formula, space group, case, functional, remark, result
Cd2TiMnO6, P4/mmm, -, PBE+U, doubtful, N(E) within ~0.2 eV of EF 0.200 states/eV per atom; near-EF spin polarization 12.96 %
HfS5SeZr2, No. 156, -, PBE+D3(BJ), without LO-TO splitting, highest Γ-point phonon frequency 343 cm-1
GaN4Sc2Y, No. 47, -, GW (G0W0 from PBE), -, theoretical lowest direct band-gap energy E_dir 1.387 eV
boron antimonide, -, two-dimensional crystal, HSE06, -, theoretical lowest direct band-gap energy E_dir 0.551 eV